{"formula": "bare Ru(0001)", "case": "reaction Ru(tmm)(CO)3 → Ru(tmm)(CO)2* + CO* (Ru(tmm)(CO)3 = tricarbonyl(trimethylenemethane)ruthenium) at a full inhibitor layer of trichloro(propyl)silane (bound by Si(nPr)Cl3 → SiC3H7Cl* + 2 Cl*; 1.3 per nm²), less one molecule per cell,, 1.57 nm² cell, gas at 10 Pa", "xc": "transition-state theory on rev-vdW-DF2//r2SCAN+rVV10", "remark": "not checked against measurements; the inhibitors move aside, over an unknown barrier; the product can fall back, so it assumes a further step that takes 1 s; with estimated vibrations", "log10 of the net rate per site in s⁻¹, ignoring competing reactions (150 °C)": 2.3, "log10 of the net rate per site in s⁻¹, ignoring competing reactions (250 °C)": 1.8, "log10 of the net rate per site in s⁻¹, ignoring competing reactions (350 °C)": 1.5}
{"formula": "α-cristobalite SiO2(101) surface with 4.9 Cl atoms per nm²", "case": "reaction SiMe3(NMe2) → SiMe3* + NMe2* (opening one of the surface's Si-O bonds; SiMe3(NMe2) = (dimethylamino)trimethylsilane), 1.63 nm² cell, gas at 10 Pa", "xc": "transition-state theory on ωB97M-V//r2SCAN+rVV10", "remark": "r2SCAN+rVV10 missed its lab check on sticking probabilities; the product can fall back, so it assumes a further step that takes 1 s; with estimated vibrations", "log10 of the net rate per site in s⁻¹, ignoring competing reactions (150 °C)": -38.4, "log10 of the net rate per site in s⁻¹, ignoring competing reactions (250 °C)": -34.2, "log10 of the net rate per site in s⁻¹, ignoring competing reactions (350 °C)": -31.3, "log10 of the net rate per site in s⁻¹, ignoring competing reactions (450 °C)": -29.2}
{"formula": "amorphous Al2O3 surface with an OH density of 7.2 nm⁻²", "case": "reaction [C5H9O2]* + Mo(CO)6 → [C5H9O2]Mo(CO)5* + CO at a full inhibitor layer of pivalic acid (bound by tBuCOOH + OH* → C5H9O2* + H2O; 3.6 per nm²), 1.11 nm² cell, gas at 10 Pa", "xc": "transition-state theory on rev-vdW-DF2//r2SCAN+rVV10", "remark": "not checked against measurements; one patch of a glass that a learned potential made; the slab has a lower form; with estimated vibrations", "log10 of the net rate per site in s⁻¹, ignoring competing reactions (150 °C)": -20.3, "log10 of the net rate per site in s⁻¹, ignoring competing reactions (250 °C)": -16.5, "log10 of the net rate per site in s⁻¹, ignoring competing reactions (350 °C)": -13.9}
{"formula": "TiN(100) (clean surface)", "case": "reaction C5H13O2Si* + H2 → C5H14O2Si + H* at a full inhibitor layer of trimethoxy(propyl)silane (bound by Si(nPr)(OMe)3 → SiC5H13O2* + CH3O*; 1.7 per nm²), 1.78 nm² cell, gas at 10 Pa", "xc": "transition-state theory on rev-vdW-DF2//r2SCAN+rVV10", "remark": "r2SCAN+rVV10 missed its lab check on layers' densities and losses; a higher saddle may lie on the way", "log10 of the net rate per site in s⁻¹, ignoring competing reactions (150 °C)": -14.4, "log10 of the net rate per site in s⁻¹, ignoring competing reactions (250 °C)": -10.9, "log10 of the net rate per site in s⁻¹, ignoring competing reactions (350 °C)": -8.4, "log10 of the net rate per site in s⁻¹, ignoring competing reactions (450 °C)": -6.7}
{"formula": "a-Si3N4 with 4.3 NH2/nm² and 4.3 NH/nm²", "case": "reaction N-H* + Si(nPr)(OMe)3 → N-Si(nPr)(OMe)2* + MeOH (Si(nPr)(OMe)3 = trimethoxy(propyl)silane), 1.16 nm² cell, gas at 10 Pa", "xc": "transition-state theory on ωB97M-V//r2SCAN+rVV10", "remark": "r2SCAN+rVV10 missed its lab check on sticking probabilities; its edge-sharing tetrahedra may be unusually reactive; one patch of a glass that a learned potential made; the slab has a lower form", "log10 of the net rate per site in s⁻¹, ignoring competing reactions (150 °C)": -10.5, "log10 of the net rate per site in s⁻¹, ignoring competing reactions (250 °C)": -9.4, "log10 of the net rate per site in s⁻¹, ignoring competing reactions (350 °C)": -8.6, "log10 of the net rate per site in s⁻¹, ignoring competing reactions (450 °C)": -8.0}
{"formula": "clean tungsten (110) surface", "case": "reaction Ru(tmm)(CO)3 → Ru(tmm)(CO)2* + CO* (Ru(tmm)(CO)3 = tricarbonyl(trimethylenemethane)ruthenium) at a full inhibitor layer of butylphosphonic acid (bound by BuPO3H2 → PC4H10O3* + ½ H2; 5.4 per nm²), 1.48 nm² cell, gas at 10 Pa", "xc": "transition-state theory on rev-vdW-DF2//r2SCAN+rVV10", "remark": "not checked against measurements; from a constrained structure, not a true saddle; the final products' energy is unknown; the inhibitors move aside, over an unknown barrier; with estimated vibrations", "log10 of the net rate per site in s⁻¹, ignoring competing reactions (150 °C)": -100.5, "log10 of the net rate per site in s⁻¹, ignoring competing reactions (250 °C)": -81.9, "log10 of the net rate per site in s⁻¹, ignoring competing reactions (350 °C)": -69.3}
{"formula": "amorphous HfO2 surface with an OH density of 6.7 nm⁻²", "case": "reaction O-H* + MoO2Cl2 → O-MoO2Cl* + HCl at a full inhibitor layer of aniline (bound by aniline + OH* → C6H6N* + H2O; 4.2 per nm²), 1.19 nm² cell, gas at 10 Pa", "xc": "transition-state theory on rev-vdW-DF2//r2SCAN+rVV10", "remark": "not checked against measurements; an unconfirmed saddle; one patch of a glass that a learned potential made; with estimated vibrations", "log10 of the net rate per site in s⁻¹, ignoring competing reactions (250 °C)": -4.9, "log10 of the net rate per site in s⁻¹, ignoring competing reactions (400 °C)": -4.2, "log10 of the net rate per site in s⁻¹, ignoring competing reactions (550 °C)": -3.8}
{"formula": "bare Mo(110)", "case": "reaction Ta(NMe2)5 → TaC8H23N4* + C2H6N* + H* (in which further bonds part too; Ta(NMe2)5 = pentakis(dimethylamido)tantalum), 1.12 nm² cell, gas at 10 Pa", "xc": "transition-state theory on optB88-vdW//r2SCAN+rVV10", "remark": "r2SCAN+rVV10 missed its lab check on sticking probabilities; a lower path may exist; other bonds change too; the adsorbed molecule has a nearly broken bond", "log10 of the net rate per site in s⁻¹, ignoring competing reactions (150 °C)": 4.1, "log10 of the net rate per site in s⁻¹, ignoring competing reactions (250 °C)": 4.1, "log10 of the net rate per site in s⁻¹, ignoring competing reactions (350 °C)": 4.0, "log10 of the net rate per site in s⁻¹, ignoring competing reactions (450 °C)": 4.0}